DFT results

Al1 Ge1 Sc1 (Cmcm) | r2SCAN, quasi-harmonic to first order | c-axis CTE at 300 K (r2SCAN) 12.2 ppm/K